First-principles data

KScTi2O6 (space group Pmm2)
functional: PBE0
calculated band gap: 5.42 eV

In2HfTaSi2 (space group P-3m1)
functional: LDA
calculated band gap: 0.00 eV

AgScF4 (space group R-3m), on the lattice of NaScF4
functional: r2SCAN
electron effective mass m*: 0.59 m_0

ScIn2AlO6 (space group R3), R3 order with 100% unlike pairs
functional: LAK
remark: doubtful: it includes the strain energy of another functional's geometry
total energy minus that of the R3 configuration in which 42% of pairs are unlike: -4.400 meV atom⁻¹

trirutile CoTa2O6, [100] axis strained uniaxially by +1.5%
functional: PBEsol
net magnetization: 0.33 μ_B/atom

RhCo (space group P-6m2)
functional: PBE
D(E) averaged from about 0.2 eV below to about 0.2 eV above E_F: 1.174 states/eV per atom
average v_F: 3.458 10⁵ m/s
spin polarisation in the vicinity of the Fermi level: -6.93 %
max. atomic spin moment m_s: 1.893 μB

MnPd2 (space group Pnma), uniaxially strained by +1.5% along [001], zero transverse strain
functional: PBEsol
calculated band gap: 0.00 eV

Ti3Mo3Ge5 (space group Cm)
functional: PET-OMAD-S (machine-learned potential)
formation energy from the elements: -0.04 eV/atom

CdZnSSe (space group R3m), -1% (0001) biaxial strain
functional: PET-OMat-S (machine-learned potential)
strain energy: 1.427 meV atom⁻¹
average in-plane stress (tensile positive): -0.942 GPa

Co2NiCu (space group Pmm2), -3.6% (001) biaxial strain
functional: PBEsol
net magnetization: 0.92 μ_B/atom

Al2YN3 (space group Immm)
functional: optB88-vdW
volume per atom: 10.8 Å^3/atom

CsW2N6 (space group Fd-3m), at the lattice parameters of CsW2O6
functional: PBEsol
D(E) averaged from about 0.4 eV below to about 0.4 eV above E_F: 0.915 states/eV per atom

Sn3C2Ge (space group P3m1), -2.4% (0001) biaxial strain
functional: PBEsol
lattice parameter a: 3.659 Å
c-axis length: 19.68 Å
calculated density: 6.590 g/cm³
mean distance to the closest neighbouring atom: 2.257 Å
shortest C–neighbor distance in the first coordination shell: 2.186 Å
maximum distance from C to its first-shell neighbors: 2.221 Å

ErHfC4 (space group Pmmm), +1.5% (010) biaxial strain
functional: PBEsol
volume per atom: 10.3 Å^3/atom

Nb2O5 (space group Cmmm), [100] axis strained uniaxially by -2.4%
functional: HSE06@PBE
calculated band gap: 3.47 eV
experiment: unstrained Nb2O5 (phase not stated): band gap = 3.4 eV (approximate)

Mo2Se3Te (space group P3m1), -2% (0001) biaxial strain
functional: PBE+D3(BJ)
lattice parameter a: 3.265 Å
c-axis length: 13.07 Å
calculated density: 7.656 g/cm³
mean distance to the closest neighbouring atom: 2.550 Å
shortest Mo–neighbor distance in the first coordination shell: 2.515 Å
maximum distance from Mo to its first-shell neighbors: 2.697 Å